DFT results

## AlN (aluminum nitride), Sb dopant on a N site (SbN), charge +2, spin 1, about Cs symmetry, nucleus: Sb with 4 Al at 2.44 to 2.56 Å, part of the defect and with the most spin
r²SCAN on HSE06 geometries results
remark: the isotropic part lacks core polarization; in a test radical the isotropic part was over 25% off the all-electron value
isotropic ¹²¹Sb hyperfine coupling constant: -91.6 MHz
axial hyperfine parameter b of ¹²¹Sb (A∥ = A_iso + 2b): -226 MHz